{"formula": "α-cristobalite SiO2(101) with 4.9 single silanols per nm²", "case": "reaction O-ZrI3* + NH3 → O-ZrI2(NH2)* + HI (co-reactant's ligand exchange; following O-H* + ZrI4 → O-ZrI3* + HI; the grafted Zr is bonded to one O and one OH of the surface), 1.63 nm² cell", "xc": "r2SCAN+rVV10", "remark": "charges from the smooth valence density", "Bader partial charge q of the O reaction center in the transition state [e]": -1.46, "Bader partial charge q of the Zr reaction center in the transition state [e]": 2.37, "Bader partial charge q of the I reaction center in the transition state [e]": -0.21, "Bader partial charge q of the N reaction center in the transition state [e]": -1.42}
{"formula": "OH-terminated α-Al2O3(0001) with terminal and bridging OH densities of 5.1 and 5.1 nm⁻², respectively", "case": "surface Al atom (bonded to 5 O; 1.6 Å below the adsorbate-free surface's top heavy atom) beside reacted BCl3 (split into BCl2 (on O) and Cl (on Al)), coverage 0.73 per nm²", "xc": "HSE06 ΔSCF on r2SCAN+rVV10 geometries", "remark": "its lab check passed, but had no case like this; its calibration, in a metal, may not carry over; other products may be lower", "BE(Al 2p3/2) relative to E_vac of the surface prior to adsorption (single-line experimental calibration) [eV]": 80.34}
{"formula": "bare (111)-oriented aluminum surface", "case": "N atom (bonded to 2 C and Ti; one of 2 alike) of intact adsorbed Ti(NMe2)4, coverage 0.91 per nm²", "xc": "RPBE ΔSCF on r2SCAN+rVV10 geometries", "remark": "not checked against measurements; partly dissociated, with a bond stretched by over 18%; the hole is probably overscreened in this small cell", "N 1s binding energy shift with respect to N bound to 2 C and one Ti in gas-phase TDMAT (work function of the adsorbate-free surface added) [eV]": -0.45}
{"formula": "gaseous BCpMe", "case": "name: (cyclopentadienyl)(methyl)boron", "xc": "ωB97M-V//ωB97X-D3(BJ)", "remark": "not checked against measurements", "electron affinity E(optimized neutral) − E(optimized anion) [eV]": 1.11}
{"formula": "Co interfacial diffusion along the coincidence boundary between Cu(111) and 3C-SiC(111) terminated by Si", "case": "matched at 13:9 surface cells, rotated by 13.9°, SiC strained by -1.4% and -1.4%", "xc": "PBEsol", "remark": "the same calculation in r2SCAN missed its lab check; an idealized interface", "activation energy Q for diffusion parallel to [-101], incl. any defect formation [eV]": 2.18, "activation energy Q for diffusion parallel to [1-21], incl. any defect formation [eV]": 2.18, "change in diffusion activation energy from bulk to boundary (direction of lowest activation energy) [eV]": -0.18, "lowest grain-boundary diffusion activation energy relative to bulk, including the segregation energy [eV]": -0.64}
{"formula": "a-In-Ga-O (cation ratio In:Ga = 1:5)", "case": "Ga atom (bonded to 5 O at 1.89 to 1.98 Å), defect-free, quenched sample 4", "xc": "HSE06 on r2SCAN geometries", "remark": "such values missed their lab check; a learned potential made the glass", "⁷¹Ga quadrupolar coupling constant C_Q [MHz]": 26.6}
{"formula": "Mo(110) with no preadsorbed species", "case": "band of the antisymmetric C-H stretch of CH3 bonded to three Mo (the higher in wavenumber of 2 such; one mode per cell) at the reacting site after the step NMe2* → NMe* + CH3* (earlier: NMe2 is adsorbed alone), 1.1 nm² cell", "xc": "PBEsol", "remark": "the product may have lower forms", "d_avg of the bonds involved in the stretching mode [angstrom]": 1.130}
{"formula": "ZrSiO4", "sg": "I41/amd", "case": "N on O's site next to a vacancy of O, charge +2, spin 1/2, about Cs symmetry, nucleus: O with 1 Si at 1.63 Å and 2 Zr at 2.15 to 2.29 Å, 2.89 Å from the atom with the most spin, mean of 2 alike", "xc": "PBEsol on HSE06 geometries", "isotropic part of the ¹⁷O hyperfine tensor [MHz]": -1.13, "anisotropic part b of the ¹⁷O hyperfine interaction (A∥ = a_iso + 2b) [MHz]": -2.83, "oxygen-17 quadrupole coupling constant (QCC) [MHz]": -2.69, "net unpaired spin inside the atomic Voronoi polyhedron [electrons]": 0.016}
{"formula": "alpha-gallium mononitride", "case": "pair made of Ga-site Al and a Ga vacancy defect (Al(Ga)–Vac(Ga)), net spin 2 μB at charge -1 and 1 μB at charge -2", "xc": "r2SCAN", "remark": "such energies were too low in their lab check", "vertical emission energy for radiative capture of an electron by the defect in charge state -1 [eV]": 0.66, "vertical excitation energy from the defect level to the CBM, initial charge state -2 [eV]": 1.37, "vertical emission energy for radiative capture of a hole by the defect in charge state -2 [eV]": 0.99, "E_abs for hole photoemission to the valence band from q = -1 (vertical) [eV]": 1.71}
{"formula": "amorphous HfO2 film on a monolayer of WSe2", "case": "O atom (bonded to 1 H at 0.96 Å and 2 Hf at 2.07 to 2.19 Å; 2.6 Å from the defect's centre; 1.6 Å into the amorphous HfO2 from the interface) at interstitial H (charge -1; 1.2 Å into the amorphous HfO2 from the interface) in a stack", "xc": "r2SCAN ΔSCF on HSE06+D3(BJ) geometries", "remark": "atoms' shifts narrowly missed their lab check; one small model of the interface", "defect-induced shift in the O 1s binding energy of the same atom [eV]": -0.52}
{"formula": "amorphous In-Ga-Zn oxide (In:Ga:Zn = 2:1:2)", "case": "O atom (neighbours Ga at 1.92 Å (which has 5 O), Zn at 2.03 Å (4 O), In at 2.19 Å (4 O), In at 2.27 Å (6 O); 2.66 Å from the defect) at an O vacancy holding two H (charge 0; as two H on metals; the missing O was bonded to 1 In, 1 Ga and 1 Zn; nearest metals Ga at 1.7 Å, Zn at 2.1 Å, In at 2.2 Å, Zn at 3.4 Å and Ga at 3.5 Å)", "xc": "LAK on r2SCAN geometries", "remark": "such values missed their lab check; a learned potential made the glass", "oxygen-17 quadrupolar coupling C_Q [MHz]": 2.14, "EFG tensor asymmetry": 0.84}
{"formula": "Zn2SnO4 (P4122) doped with Zr on 3.12% of the Zn sites (7.7×10²⁰ cm⁻³)", "case": "periodic array of neutral dopants, site beside 6 O, at the undoped r2SCAN lattice, site symmetry 2, no spin-orbit coupling", "xc": "r2SCAN", "remark": "the same calculation in HSE06 missed its lab check; another form is close in energy, and other methods may prefer it", "E_F − E_V [eV]": 3.340, "increase in the optical absorption threshold energy [eV]": 1.327, "optical m* for n-type carriers [m₀]": 0.481, "bare plasma frequency ω_p [eV]": 2.10}
{"formula": "subsurface F migration toward the (100) surface of Rh", "case": "the most weakly bound atom of an adsorbed layer of 10.4 F atoms/nm² (6 per cell), with the others left on the surface, from its most stable site 2.15 to 4.3 Å deep to that up to 2.15 Å deep", "xc": "RPBE on rescaled rev-vdW-DF2 geometries", "remark": "not checked against measurements; the saddle leads to a state with a displaced host atom; the saddle leads to a state with another adatom moved; not the effective barrier, as the route passes a lower minimum that would trap the atom", "E_TS − E_IS without zero-point energy [eV]": 0.39}
{"formula": "bare m-ZrO2(-111) surface", "case": "Cl atom (in Cl2Si; bonded to Si; one of 2 alike) of the adsorbed product of the step SiCl3* → SiCl2* + Cl* (earlier: Si2Cl6 dissociates at its bond to SiCl3; SiCl3 = trichlorosilyl), coverage 0.75 per nm²", "xc": "HSE06 ΔSCF on r2SCAN+rVV10 geometries", "remark": "its lab check passed, but had no case like this; the product may have lower forms", "BE(Cl 2p3/2) relative to E_vac of the surface prior to adsorption (single-line experimental calibration) [eV]": 204.43}
{"formula": "amorphous multicomponent oxide with In, Ga and Zn cations in a mole ratio of 3:1:1", "case": "O atom (bonded to 1 In and 2 Ga; to 2 In and 2 Ga without the defect; 2.99 Å from the defect) at an O vacancy holding two H (charge 0; as two H on metals; the missing O was bonded to 2 In and 1 Ga; nearest metals In at 1.8 Å, Ga at 2.0 Å, In at 2.9 Å, Zn at 3.1 Å and In at 3.3 Å)", "xc": "r2SCAN", "remark": "such values missed their lab check; a learned potential made the glass; includes a lasting rearrangement of the glass", "oxygen-17 quadrupolar coupling C_Q [MHz]": 5.25, "EFG tensor asymmetry": 0.33}
{"formula": "gaseous TeHEt", "case": "name: ethylhydridotellurium", "xc": "binary-encounter-Bethe (BEB) theory on G0W0 levels//ωB97X-D3(BJ)", "remark": "not checked against measurements", "electron-impact ionisation rate coefficient for Maxwellian electrons at kT = 2 eV [m³/s]": 8.3e-16, "electron-impact ionisation rate coefficient for Maxwellian electrons at kT = 3 eV [m³/s]": 4.9e-15, "electron-impact ionisation rate coefficient for Maxwellian electrons at kT = 5 eV [m³/s]": 2.5e-14, "electron-impact ionisation rate coefficient for Maxwellian electrons at kT = 10 eV [m³/s]": 1e-13}
{"formula": "HfO2 (hafnium(IV) oxide)", "case": "oxygen recoil atom, monoclinic baddeleyite structure, axes a < b < c, β = 99°, bonded to 4 Hf, 192-atom cell at 0 K, kicked about 3° off the line of one of its bonds, away from that neighbour, 43° from pointing at a bonded neighbour, 129° from the c axis, on a line that passes 0.9 Å from the O atom 3.7 Å ahead, one trajectory after a recoil of 35.7 eV", "xc": "PBEsol on r2SCAN geometries", "remark": "not checked against measurements", "trajectory's peak potential energy above that of the defect-free crystal [eV]": 24.92}
{"formula": "SiH3Cl* → SiH2Cl* + H* on a CoSi(100) slab (Co/Si-terminated) with a preadsorbed Cp coverage of 1.9 nm⁻²", "case": "1.56 nm² cell", "xc": "optB88-vdW//rev-vdW-DF2", "remark": "not checked against measurements; it may split as it lands", "energy of reaction with all species adsorbed separately [eV]": -0.02}
{"formula": "bare NiSi(010), in the setting Pnma, whose b is the shortest axis", "case": "N atom (in C8H24N4Ta; bonded to 2 C and Ta, and to Ni of the surface) of reacted Ta(NMe2)5 (split into C8H24N4Ta (on Ni and Si) and C2H6N (on Ni and Si)), coverage 0.44 per nm²", "xc": "RPBE ΔSCF on r2SCAN+rVV10 geometries", "remark": "not checked against measurements; the thin slab distorts; the surface is metastable, as it has a lower form; other products may be lower", "core-level N 1s binding-energy shift (relative to N bonded to 2 C and Ta in gaseous Ta(NMe2)5, a mean over 5 such atoms, after adding the adsorbate-free surface's work function) [eV]": 0.97}
{"formula": "amorphous multicomponent oxide with In, Ga and Zn cations in a mole ratio of 4:1:1", "case": "O atom (bonded to 3 In and 1 Zn; 2.68 Å from the defect) at an O vacancy holding one H (charge -1; as H on metal; the missing O was bonded to 3 In; nearest metals In at 2.0 Å, In at 2.1 Å, In at 2.3 Å, In at 3.1 Å and In at 3.3 Å)", "xc": "r2SCAN", "remark": "such values missed their lab check; a learned potential made the glass; metals trap two of the electrons, and in HSE06 such forms are almost never as stable as charge +1; includes a lasting rearrangement of the glass", "oxygen-17 quadrupolar coupling C_Q [MHz]": -2.07, "EFG tensor asymmetry": 0.72}
{"formula": "the sublimation 1/3 Al3(C5Me5)3H6(s) → AlC10H17(g)", "case": "molecular crystal, space group Pna21, 4 formula units per primitive cell", "xc": "r2SCAN+rVV10//rev-vdW-DF2", "remark": "the same calculation in rev-vdW-DF2 missed its lab check on differences between like compounds", "sublimation energy excluding zero-point and thermal contributions [kJ/mol]": 130.1, "sublimation enthalpy at 298 K, estimated as the static lattice energy magnitude minus 2RT [kJ/mol]": 125.1}
{"formula": "wurtzite GaN with Be on 4.17% of the cation sites and Hf on 4.17% of the cation sites", "case": "stress-free, one quasi-random Ga44Be2Hf2N48 cell", "xc": "r2SCAN+rVV10", "average Bader charge of Ga [e]": 1.66, "average Bader charge of Be [e]": 1.73, "average Bader charge of Hf [e]": 2.34, "average Bader charge of N [e]": -1.69}
{"formula": "amorphous phase of As2Se3", "case": "one He atom, at one cell's bottleneck, centred 2.08 Å from the nearest atom of the undisturbed glass, closest contact He to Se 2.61 Å", "xc": "PBE0-D3(BJ) on r2SCAN+rVV10 geometries", "remark": "not checked against measurements; a learned potential made the glass; a lower path may be missing", "permeation barrier (highest point on the lowest-barrier path through the glass, relative to the free gas) [eV]": 0.49, "percolation barrier for diffusion through the glass, measured from the deepest site [eV]": 0.49}
{"formula": "polar orthorhombic Hf0.5Zr0.5O2 (space group Pca2_1) with 6.25% of the cations replaced by La and 3.12% by W", "case": "stress-free, one quasi-random Zr15Hf14La2WO64 cell, single domain, axis 1 the long one and 3 along the polarization as counted from fluorite", "xc": "PBEsol", "remark": "not checked against measurements", "elastic tensor component C44 [GPa]": 81, "elastic tensor component C55 [GPa]": 76, "elastic tensor component C66 [GPa]": 111}